Compound	Case	Theory	Remark	Result
amorphous phase of In-Ga-Zn-O with 3:1:1 cation stoichiometry	O atom (bonded to 1 In, 1 Ga and 1 Zn at 1.88 to 2.10 Å), undefected host, quenched structure no. 8	HSE06 on r²SCAN geometries	such values missed their lab check; a learned potential made the glass	electric quadrupole coupling constant C_Q of the O-17 nucleus 3.51 MHz
amorphous Ga-Zn oxide (Ga:Zn = 1:5)	O atom (bonded to 1 Ga and 2 Zn; to 1 Ga and 3 Zn without the defect; 2.91 Å from the defect) at an O vacancy (charge +2; the missing O was bonded to 4 Zn; nearest metals Zn at 1.9 Å, Zn at 2.0 Å, Zn at 2.3 Å, Zn at 2.4 Å and Ga at 2.9 Å)	HSE06 on r²SCAN geometries	such values missed their lab check; a learned potential made the glass	electric quadrupole coupling constant C_Q of the O-17 nucleus 5.12 MHz
a-GaZnO (Ga:Zn = 5:1)	O atom (bonded to 2 Ga and 1 Zn; 1.61 Å from the defect) at an O vacancy (charge +2; the missing O was bonded to 3 Ga; nearest metals Ga at 1.5 Å, Ga at 2.0 Å, Ga at 2.8 Å, Ga at 3.0 Å and Ga at 3.4 Å)	r²SCAN	such values missed their lab check; a learned potential made the glass	electric quadrupole coupling constant C_Q of the O-17 nucleus 6.16 MHz; asymmetry parameter of the nuclear quadrupole interaction 0.21
amorphous phase of In-Ga-Zn-O with 2:1:3 cation stoichiometry	O atom (bonded to 1 In and 3 Zn; 3.44 Å from the defect) at an O vacancy (charge +2; the missing O was bonded to 2 In and 2 Zn; nearest metals In at 2.4 Å, In at 2.4 Å, Zn at 2.6 Å, Zn at 3.4 Å and Zn at 3.5 Å)	r²SCAN	such values missed their lab check; a learned potential made the glass	electric quadrupole coupling constant C_Q of the O-17 nucleus 3.07 MHz; asymmetry parameter of the nuclear quadrupole interaction 0.20
a-InZnO (In:Zn = 2:1)	O atom (bonded to 3 In and 2 Zn; to 2 In and 2 Zn without the defect; 3.89 Å from the defect) at an O vacancy (charge +2; the missing O was bonded to 4 In and 1 Zn; nearest metals In at 2.3 Å, In at 2.3 Å, Zn at 2.4 Å, In at 2.4 Å and In at 2.5 Å)	r²SCAN	such values missed their lab check; a learned potential made the glass	electric quadrupole coupling constant C_Q of the O-17 nucleus -1.15 MHz; asymmetry parameter of the nuclear quadrupole interaction 0.65
a-InZnO (In:Zn = 1:5)	O atom (bonded to 4 Zn at 1.94 to 2.03 Å), undefected host, quenched structure no. 3	HSE06 on r²SCAN geometries	such values missed their lab check; a learned potential made the glass	electric quadrupole coupling constant C_Q of the O-17 nucleus -2.41 MHz
amorphous phase of In-Ga-Zn-O with 3:2:1 cation stoichiometry	O atom (bonded to 2 In and 1 Ga; to 2 In and 2 Ga without the defect; 3.34 Å from the defect) at an O vacancy (charge +2; the missing O was bonded to 3 In; nearest metals In at 2.0 Å, In at 2.3 Å, In at 2.4 Å, Ga at 3.1 Å and Ga at 3.4 Å)	r²SCAN	such values missed their lab check; a learned potential made the glass	electric quadrupole coupling constant C_Q of the O-17 nucleus 3.45 MHz; asymmetry parameter of the nuclear quadrupole interaction 0.20
a-InZnO (In:Zn = 1:3)	O atom (bonded to 1 In and 3 Zn; 3.86 Å from the defect) at an O vacancy holding one H (charge -1; as H on metal; the missing O was bonded to 1 In and 3 Zn; nearest metals Zn at 1.3 Å, In at 2.0 Å, Zn at 2.1 Å, Zn at 2.3 Å and Zn at 3.1 Å)	HSE06 on r²SCAN geometries	such values missed their lab check; a learned potential made the glass; it may ionize in a larger cell; metals trap two of the electrons, and in HSE06 such forms are almost never as stable as charge +1	electric quadrupole coupling constant C_Q of the O-17 nucleus 3.15 MHz
a-InGaO (In:Ga = 1:5)	O atom (bonded to 3 Ga; 2.27 Å from the defect) at an O vacancy with one H 2.9 Å away (charge -1; as H on metal; the missing O was bonded to 4 Ga; the metals nearest to the vacant site are Ga at 1.4 Å, Ga at 1.5 Å, Ga at 2.4 Å, Ga at 3.5 Å and Ga at 3.8 Å)	LAK on r²SCAN geometries	such values missed their lab check; a learned potential made the glass; metals trap two of the electrons, and in HSE06 such forms are almost never as stable as charge +1	electric quadrupole coupling constant C_Q of the O-17 nucleus 5.09 MHz
a-InGaO (In:Ga = 1:2)	O atom (bonded to 1 In and 2 Ga; 2.49 Å from the defect) at interstitial H (charge -1; as H on metal; nearest metals In at 1.8 Å, Ga at 1.9 Å, Ga at 2.6 Å, In at 2.7 Å and Ga at 3.2 Å)	HSE06 on r²SCAN geometries	such values missed their lab check; a learned potential made the glass; usually not the lowest form at this charge	electric quadrupole coupling constant C_Q of the O-17 nucleus 4.39 MHz
amorphous Ga-Zn oxide (Ga:Zn = 1:1)	O atom (bonded to 2 Ga and 1 Zn; 3.42 Å from the defect) at an O vacancy holding one H (charge -1; as H on metal; the missing O was bonded to 1 Ga and 2 Zn; nearest metals Zn at 1.5 Å, Zn at 2.1 Å, Ga at 2.7 Å, Ga at 2.9 Å and Ga at 3.4 Å)	HSE06 on r²SCAN geometries	such values missed their lab check; a learned potential made the glass; metals trap two of the electrons	electric quadrupole coupling constant C_Q of the O-17 nucleus 5.01 MHz
amorphous In-Ga-Zn oxide (In:Ga:Zn = 5:1:3)	O atom (of a hydroxyl; neighbours Zn at 2.09 Å (which has 5 O), In at 2.13 Å (5 O), In at 2.49 Å (5 O); H at 1.002 Å; 1.0 Å from the defect) at interstitial H (charge -1; as a hydroxyl; nearest metals Zn at 2.3 Å, Zn at 2.4 Å, In at 2.5 Å, Zn at 2.7 Å and Ga at 2.8 Å)	LAK on r²SCAN geometries	such values missed their lab check; a learned potential made the glass; the structure isn't a minimum in HSE06; it may ionize in a larger cell; metals trap two of the electrons, and in HSE06 such forms are almost never as stable as charge +1; includes a lasting rearrangement of the glass; the sign means little, as η is near 1	electric quadrupole coupling constant C_Q of the O-17 nucleus -4.13 MHz; asymmetry parameter of the nuclear quadrupole interaction 0.90
a-InZnO (In:Zn = 1:2)	O atom (bonded to 4 Zn; 3.01 Å from the defect) at an O vacancy holding one H (charge -1; as H on metal; the missing O was bonded to 2 In and 2 Zn; nearest metals Zn at 1.9 Å, In at 1.9 Å, Zn at 2.4 Å, In at 2.6 Å and Zn at 3.0 Å)	r²SCAN	such values missed their lab check; a learned potential made the glass; it may ionize in a larger cell; metals trap two of the electrons, and in HSE06 such forms are almost never as stable as charge +1	electric quadrupole coupling constant C_Q of the O-17 nucleus -3.75 MHz; asymmetry parameter of the nuclear quadrupole interaction 0.80
amorphous phase of In-Ga-Zn-O with 10:1:1 cation stoichiometry	O atom (bonded to 4 In; 3.03 Å from the defect) at an O vacancy (charge +2; the missing O was bonded to 3 In; nearest metals In at 1.8 Å, In at 2.4 Å, In at 2.5 Å, In at 3.2 Å and In at 3.3 Å)	HSE06 on r²SCAN geometries	such values missed their lab check; a learned potential made the glass	electric quadrupole coupling constant C_Q of the O-17 nucleus 1.76 MHz
amorphous In-Ga-Zn oxide (In:Ga:Zn = 1:4:1)	O atom (neighbours Ga at 1.90 Å (which has 4 O), Ga at 1.99 Å (5 O), In at 2.14 Å (6 O), In at 2.60 Å (5 O); 2.51 Å from the defect) at an O vacancy (charge 0; the missing O was bonded to 1 In and 2 Ga; nearest metals Ga at 1.3 Å, In at 1.9 Å, Ga at 2.0 Å, Zn at 3.3 Å and Ga at 3.4 Å)	HSE06 on r²SCAN geometries	such values missed their lab check; a learned potential made the glass	electric quadrupole coupling constant C_Q of the O-17 nucleus 3.51 MHz; asymmetry parameter of the nuclear quadrupole interaction 0.46
amorphous phase of In-Ga-Zn-O with 2:3:1 cation stoichiometry	O atom (bonded to 1 In, 2 Ga and 1 Zn; 2.84 Å from the defect) at interstitial H (charge +1; as a hydroxyl; nearest metals Zn at 2.3 Å, Zn at 2.4 Å, Ga at 2.4 Å, Ga at 2.5 Å and In at 3.0 Å)	HSE06 on r²SCAN geometries	such values missed their lab check; a learned potential made the glass	electric quadrupole coupling constant C_Q of the O-17 nucleus -2.69 MHz
amorphous Ga-Zn oxide (Ga:Zn = 2:1)	O atom (bonded to 3 Ga; to 2 Ga and 1 Zn without the defect; 2.90 Å from the defect) at an O vacancy holding one H (charge +1; as H on metal; the missing O was bonded to 3 Ga; nearest metals Ga at 1.6 Å, Ga at 2.2 Å, Ga at 2.7 Å, Zn at 3.2 Å and Ga at 3.5 Å)	HSE06 on r²SCAN geometries	such values missed their lab check; a learned potential made the glass	electric quadrupole coupling constant C_Q of the O-17 nucleus 5.44 MHz
amorphous In-Ga-Zn oxide (In:Ga:Zn = 1:3:6)	O atom (bonded to 1 In, 1 Ga and 2 Zn at 1.86 to 2.17 Å), defect-free, quenched sample 6	r²SCAN	such values missed their lab check; a learned potential made the glass	electric quadrupole coupling constant C_Q of the O-17 nucleus 1.44 MHz; asymmetry parameter of the nuclear quadrupole interaction 0.70
a-InGaO (In:Ga = 2:1)	O atom (bonded to 1 In and 2 Ga; 2.61 Å from the defect) at an O vacancy (charge +2; the missing O was bonded to 4 In; nearest metals In at 2.2 Å, In at 2.4 Å, In at 2.6 Å, In at 2.7 Å and In at 3.5 Å)	LAK on r²SCAN geometries	such values missed their lab check; a learned potential made the glass	electric quadrupole coupling constant C_Q of the O-17 nucleus 3.96 MHz
amorphous phase of In-Ga-Zn-O with 1:2:1 cation stoichiometry	O atom (bonded to 1 In, 1 Ga and 1 Zn; 3.92 Å from the defect) at interstitial H (charge +1; as a hydroxyl; nearest metals Ga at 2.4 Å, Ga at 2.8 Å, Ga at 2.8 Å, Zn at 2.8 Å and Ga at 2.9 Å)	r²SCAN	such values missed their lab check; a learned potential made the glass; includes a lasting rearrangement of the glass	electric quadrupole coupling constant C_Q of the O-17 nucleus 4.57 MHz; asymmetry parameter of the nuclear quadrupole interaction 0.27
amorphous Ga2O3	O atom (bonded to 2 Ga; 2.78 Å from the defect) at interstitial H (charge -1; as H on metal; nearest metals Ga at 1.6 Å, Ga at 2.0 Å, Ga at 3.1 Å, Ga at 3.6 Å and Ga at 3.6 Å)	HSE06 on r²SCAN geometries	such values missed their lab check; a learned potential made the glass; usually not the lowest form at this charge; the sign means little, as η is near 1	electric quadrupole coupling constant C_Q of the O-17 nucleus -4.90 MHz
amorphous In-Ga oxide (In:Ga = 1:1)	O atom (bonded to 1 In and 2 Ga; to 3 Ga without the defect; 3.94 Å from the defect) at an O vacancy holding one H (charge -1; as H on metal; the missing O was bonded to 1 In and 2 Ga; nearest metals Ga at 1.7 Å, In at 2.0 Å, Ga at 3.0 Å, Ga at 3.5 Å and Ga at 3.5 Å)	HSE06 on r²SCAN geometries	such values missed their lab check; a learned potential made the glass; it may ionize in a larger cell; metals trap two of the electrons, and in HSE06 such forms are almost never as stable as charge +1; includes a lasting rearrangement of the glass	electric quadrupole coupling constant C_Q of the O-17 nucleus 4.17 MHz
a-InGaZnO4 (cooling rate 270 K/ps)	O atom (bonded to 3 Ga and 1 Zn; 3.04 Å from the defect) at an O vacancy with one H 3.5 Å away (charge -1; as H on metal; the missing O was bonded to 1 In and 3 Zn; the metals nearest to the vacant site are In at 1.6 Å, In at 1.8 Å, Zn at 2.0 Å, Zn at 3.6 Å and In at 3.9 Å)	r²SCAN	such values missed their lab check; a learned potential made the glass; metals trap two of the electrons, and in HSE06 such forms are almost never as stable as charge +1; includes a lasting rearrangement of the glass	electric quadrupole coupling constant C_Q of the O-17 nucleus -3.38 MHz; asymmetry parameter of the nuclear quadrupole interaction 0.29
amorphous phase of In-Ga-Zn-O with 4:1:1 cation stoichiometry	O atom (bonded to 1 In, 1 Ga and 1 Zn; 3.40 Å from the defect) at an O vacancy (charge 0; the missing O was bonded to 4 In; nearest metals In at 2.0 Å, In at 2.1 Å, In at 2.5 Å, In at 2.7 Å and Ga at 3.4 Å)	LAK on r²SCAN geometries	such values missed their lab check; a learned potential made the glass	electric quadrupole coupling constant C_Q of the O-17 nucleus 4.92 MHz
a-InZnO (In:Zn = 5:1)	O atom (bonded to 3 In and 1 Zn; 3.74 Å from the defect) at interstitial H (charge -1; as H on metal; nearest metals In at 1.9 Å, In at 1.9 Å, In at 3.1 Å, In at 3.3 Å and Zn at 3.4 Å)	LAK on r²SCAN geometries	such values missed their lab check; a learned potential made the glass; usually not the lowest form at this charge	electric quadrupole coupling constant C_Q of the O-17 nucleus 2.81 MHz
a-InGaO (In:Ga = 3:1)	O atom (bonded to 3 In; 3.33 Å from the defect) at interstitial H (charge -1; as H on metal; nearest metals In at 1.8 Å, In at 2.1 Å, In at 2.8 Å, In at 2.9 Å and In at 3.5 Å)	HSE06 on r²SCAN geometries	such values missed their lab check; a learned potential made the glass; usually not the lowest form at this charge	electric quadrupole coupling constant C_Q of the O-17 nucleus 5.06 MHz
amorphous phase of In-Ga-Zn-O with 1:1:2 cation stoichiometry	O atom (bonded to 1 Ga and 3 Zn; 2.51 Å from the defect) at interstitial H (charge -1; as H on metal; nearest metals Ga at 1.6 Å, In at 2.2 Å, Zn at 2.6 Å, Zn at 2.7 Å and Ga at 3.6 Å)	HSE06 on r²SCAN geometries	such values missed their lab check; a learned potential made the glass; usually not the lowest form at this charge; includes a lasting rearrangement of the glass	electric quadrupole coupling constant C_Q of the O-17 nucleus -1.81 MHz
amorphous Ga-Zn oxide (Ga:Zn = 1:2)	O atom (bonded to 1 Ga and 3 Zn; 3.41 Å from the defect) at an O vacancy holding two H (charge 0; as two H on metals; the missing O was bonded to 2 Ga and 1 Zn; nearest metals Zn at 1.7 Å, Ga at 2.3 Å, Ga at 2.3 Å, Zn at 3.4 Å and Ga at 3.4 Å)	HSE06 on r²SCAN geometries	such values missed their lab check; a learned potential made the glass	electric quadrupole coupling constant C_Q of the O-17 nucleus 2.05 MHz
amorphous phase of In-Ga-Zn-O with 5:1:6 cation stoichiometry	O atom (bonded to 3 In and 1 Zn; 3.94 Å from the defect) at an O vacancy with one H 2.4 Å away (charge -1; as H on metal; the missing O was bonded to 1 In and 2 Zn; the metals nearest to the vacant site are Zn at 1.5 Å, Zn at 1.6 Å, In at 2.4 Å, Zn at 2.8 Å and Zn at 2.9 Å)	LAK on r²SCAN geometries	such values missed their lab check; a learned potential made the glass; it may ionize in a larger cell; metals trap two of the electrons, and in HSE06 such forms are almost never as stable as charge +1	electric quadrupole coupling constant C_Q of the O-17 nucleus 2.33 MHz
amorphous In-Ga-Zn oxide (In:Ga:Zn = 4:2:3)	O atom (bonded to 3 In and 1 Zn; 3.45 Å from the defect) at an O vacancy (charge 0; the missing O was bonded to 2 In and 1 Zn; nearest metals In at 1.8 Å, Zn at 2.0 Å, In at 2.1 Å, In at 3.5 Å and Ga at 3.5 Å)	LAK on r²SCAN geometries	such values missed their lab check; a learned potential made the glass	electric quadrupole coupling constant C_Q of the O-17 nucleus 1.60 MHz
non-crystalline In2O3	O atom (neighbours In at 2.06 Å (which has 4 O), In at 2.10 Å (5 O), In at 2.21 Å (6 O); 2.65 Å from the defect) at an O vacancy (charge +2; the missing O was bonded to 3 In; nearest metals In at 2.1 Å, In at 2.2 Å, In at 2.5 Å, In at 3.4 Å and In at 3.8 Å)	r²SCAN	such values missed their lab check; a learned potential made the glass	electric quadrupole coupling constant C_Q of the O-17 nucleus 5.97 MHz; asymmetry parameter of the nuclear quadrupole interaction 0.29